Computed values

| Crystal | Space group | System | Method | Remark | Result |
|---|---|---|---|---|---|
| CuAl | C2/m, no. 12 | Cu randomly substituted for Al, 12% of Al sites, equivalent to 6.0 per 100 total lattice sites | PBEsol | - | shortest Al–Al distance 2.75 Å; shortest Al–Cu distance 2.33 Å; shortest Cu–Cu distance 2.37 Å |
| Ru | P6₃/mmc, no. 194 | Al randomly substituted for Ru, concentration of 3.1 per 100 host sites | PBEsol | - | shortest Al–Al distance 2.70 Å; shortest Al–Ru distance 2.62 Å; shortest Ru–Ru distance 2.58 Å |
| amorphous Ir80Al20 | - | melt-quenched | PBEsol | a learned potential made the glass | minimum Al–Al interatomic distance 2.62 Å; minimum Al–Ir interatomic distance 2.38 Å; minimum Ir–Ir interatomic distance 2.45 Å |
| amorphous Mo50Al50 | - | melt-quenched | PBEsol | a learned potential made the glass | minimum Al–Al interatomic distance 2.44 Å; minimum Al–Mo interatomic distance 2.45 Å; minimum Mo–Mo interatomic distance 2.37 Å |